Computed values

formula & symmetry & system & functional & remark & result & experiment \\
\hline
LaNiSbO6 & P312 & - & DD-r²SCANH with spin-orbit coupling & - & offset of the lowest direct gap above the band gap computed with DD-r²SCANH 0.02 eV & - \\
NaBaAgSiTe$_{4}$ & #82 & (100) facet & r2SCAN meta-GGA & - & ionization potential 5.28 eV & - \\
CaMg$_{5}$Ta$_{2}$O$_{2}$N$_{6}$ & #1 & - & r2SCAN meta-GGA & - & E$_{f}$ -1.72 eV/atom & - \\
BiIrSe2 & R-3m & - & r²SCAN+rVV10 & - & crystallographic density D$_{x}$ 9.39 g/cm³; formation energy ΔE$_{cp}$ relative to the most competing phases 128 meV per atom; E$_{coh}$ per atom 4.14 eV/atom; N(E$_{F}$) 0.24 per eV per atom & - \\
CaZnSi$_{7}$P$_{2}$ & #11 & - & HSE06 hybrid DFT & - & calculated band gap 0.35 eV & - \\
HfTi$_{3}$ & #191 & - & r2SCAN meta-GGA & - & total magnetic moment per atom 0.00 μB per atom & - \\
Rb$_{2}$PdSnTe$_{4}$ & #140 & - & HSE06 hybrid DFT & - & calculated band gap 1.71 eV & - \\
Sc$_{2}$Nb$_{2}$SnC$_{3}$ & #194 & (10$\bar{1}$2) facet & DFT (PBEsol) & - & WF 3.25 eV & - \\
Ca$_{2}$MgPd$_{2}$ & #71 & - & r2SCAN meta-GGA & - & atomic volume 22.6 Å^3/atom & - \\
Pd$_{2}$WO$_{4}$ & #15 & - & r2SCAN meta-GGA & - & E$_{f}$ -1.42 eV/atom & - \\
ScSiSe & #129 & - & r2SCAN meta-GGA & - & E$_{f}$ -1.12 eV/atom & - \\
Cu$_{2}$CoAlO$_{4}$ & #164 & (11$\bar{2}$0) facet, spin polarisation off & r2SCAN meta-GGA & - & E$_{surf}$ 1.65 J/m2 & - \\
Ga4NbO8 & C2/m & - & HSE06 hybrid DFT & - & calculated smallest valence-to-conduction band separation at the same k-point 1.79 eV & - \\
Sr$_{2}$YbNb$_{4}$O$_{8}$Te & #11 & - & DFT (PBEsol) & - & bulk modulus K 121 GPa & - \\
NiMnO3 & Pnma & - & r²SCAN+U & - & E$_{f}$ -1.49 eV/atom & - \\
Gd$_{3}$YO$_{6}$ & #206 & - & r2SCAN meta-GGA & - & bulk modulus K 143 GPa & - \\
LiY$_{3}$O$_{3}$N & #221 & - & r2SCAN meta-GGA & - & E$_{f}$ -2.84 eV/atom & - \\
GeSiBr & #164 & - & rev-vdW-DF2 & - & crystallographic density D$_{x}$ 3.83 g/cm³; formation energy ΔE$_{cp}$ relative to the most competing phases 42 meV per atom & - \\
vanadium monoxide & #194 & gap: HSE06, wavelength: 589, thickness: 500 & r²SCAN+U with independent particles and HSE06's gap, where absorption reaches 1 per μm & by direct transitions alone, 0.30 eV above the indirect gap & photon energy at which the absorption coefficient reaches 1 μm⁻¹ 3.50 eV & - \\
boron subphosphide & #166 & temperature: 300, grain: 2, mass of: P, mass: 10.8 & Boltzmann equation in the hybrid HSE06, with P's mass set to 10.8 & - & direction-averaged lattice thermal conductivity κ$_{lat}$ at 300 K from the HSE06 phonon BTE with one element's atomic mass altered 221.72 W/m·K; lattice thermal conductivity along the most conductive direction at 300 K from the Boltzmann transport equation (HSE06, atomic mass of one element changed) 222.83 W/m·K; lattice thermal conductivity along the least conductive direction at 300 K (BTE, HSE06, atomic mass of one element changed) 219.49 W/m·K; lattice thermal conductivity anisotropy ratio κ$_{max}$/κ$_{min}$ at 300 K (BTE, HSE06, one element's mass changed) 1.02; average isotopically pure lattice thermal conductivity at 300 K (BTE, HSE06, atomic mass of one element changed) 271.16 W/m·K; average phonon linewidth-to-frequency ratio at 300 K from the HSE06 Boltzmann transport equation with the mass of one element altered 0.11 % & - \\
ZnBe$_{4}$Te$_{4}$Se & #160 & - & HSE06 hybrid DFT & - & E$_{f}$ -0.58 eV/atom & - \\
WRe$_{6}$Ir & #187 & - & time-dependent r²SCAN & - & main EELS peak energy (TDDFT) 28.5 eV & - \\
Po$_{5}$Te$_{4}$I & #12 & (20$\bar{3}$) facet & r²SCAN+rVV10 & - & E$_{surf}$ 0.28 J/m2 & - \\
Ru$_{2}$TiGe & #194 & - & Boltzmann equation in r²SCAN & - & fractional contribution of intermode tunnelling to κ$_{ph}$ at T = 300 K from the phonon Boltzmann equation in r2SCAN 14.00 %; average relative linewidth ⟨Γ/ω⟩ at 300 K from the r2SCAN phonon Boltzmann equation 6.00 % & - \\
La2MgBi & Fm-3m & (321) surface & r2SCAN meta-GGA & perhaps lowered by a distortion & E$_{surf}$ 0.50 J/m2 & - \\
gallium nitride & - & temperature: 300 & r2SCAN meta-GGA & - & lattice thermal conductivity along the most conductive direction at 300 K (BTE, r2SCAN) 231.79 W/m·K; mean κ$_{lat}$ at 300 K with no phonon–isotope scattering (r2SCAN phonon BTE) 314.68 W/m·K; relative weight of four-phonon processes in the scattering of heat-conducting phonons at 300 K (r2SCAN Boltzmann transport) 5.7 %; phonon mean free path at which the normalized cumulative κ$_{L}$ reaches 0.5 (BTE with r2SCAN, T = 300 K) 355.7 nm; a-axis lattice thermal conductivity at 300 K (r2SCAN, phonon BTE) 229.64 W/m·K; b-axis κ$_{l}$ at T = 300 K obtained by solving the BTE with the r²SCAN functional 229.64 W/m·K & thermal conductivity 2 W/(cm K) (single crystal, 1e+18 carriers per cm³, in the basal plane, 298 K, n-type, laser flash) \\
LiLuMg$_{18}$Se$_{16}$S$_{4}$ & #123 & - & r²SCAN with independent particles and G0W0's gap, at 589 nm & - & Δn at 589 nm (for hν < direct E$_{g}$) 0.000; real part of the refractive index at 589 nm (provided the direct gap exceeds the photon energy) 2.36 & - \\
YMg$_{5}$Zr$_{4}$ & #65 & spin-orbit: if heavy & isotropic Eliashberg theory in r²SCAN & - & isotropic Eliashberg T$_{c}$ 1.7 K & - \\
Ca$_{4}$(O$_{2}$)F$_{6}$ & #12 & - & r²SCAN+rVV10 & - & total magnetic moment per atom 0.00 μB per atom & - \\
BiInTe & #62 & temperature: 600, bands: hse06, carriers: electrons, doping: 19 & AMSET without the carriers' screening of phonons (r²SCAN's bands fitted to HSE06's, with spin-orbit coupling) & - & POP share of the total electron scattering rate at 600 K (pure crystal) 89 %; electron POP scattering rate at 600 K (undoped crystal) 37.5 per ps; electrical conductivity σ calculated with AMSET for 10¹⁹ cm⁻³ electron doping at 600 K 244 S/cm; Seebeck coefficient calculated with AMSET at 600 K and an electron concentration of 10¹⁹ cm⁻³ -217 uV/K & - \\
C$_{22}$H$_{3}$ & #2 & spin polarisation off & r²SCAN+rVV10 & - & calculated smallest valence-to-conduction band separation at the same k-point 0.23 eV & - \\
LiZn$_{5}$N$_{4}$ & #111 & wavelength: 633, thickness: 10 & r2SCAN meta-GGA & - & smallest principal plasma frequency ħω_p 2.99 eV; second-largest principal plasma energy ħω_p as a fraction of the largest 1; width of the transparency window above the lowest plasmon 0.00 eV; spectral reflectance at 633 nm 5 %; Q$_{LSP}$ (−ε′/ε″) at 633 nm 0.00; perceptual lightness L* 28 & - \\